| Crystal | Symmetry | Case | Functional | Net magnetic moment [μB/atom] |
|---|---|---|---|---|
| Cd2FeHgTe4 | Pmm2 | - | BEEF-vdW | 0.0 |
| Ba1 F6 V1 | R-3m, rhombohedral | - | DFT (LDA) | 0.1 |
| CoIn2 | Fm-3m | on the lattice of PdIn2 | DFT (LDA) | 0.0 |
| rutile vanadium dioxide | - | +0.75% uniaxial strain along [110] | hybrid DFT (HSE06) | 0.3 |